Simulation summary

NaBrF4 (sodium tetrafluorobromate(III)) (I4/mcm) | r2SCAN meta-GGA | volume per atom: 14 A^3/atom
NaScF4 (sodium scandium tetrafluoride) (P4/nbm) | DFT (PBEsol) | net magnetization: 0.0 μB per atom